[RhCl(OH)(H2O)4]⁺(aq) (S = 0 state in an octahedral environment) was studied in B3LYP-D4/C-PCM with no outer waters, where its Rh–Cl bond distance equals 2.319 Å, its length of the Rh–O(H) bond equals 1.967 Å, its r_min(Rh–O_water) equals 2.056 Å and its longest Rh–OH2 bond length equals 2.139 Å.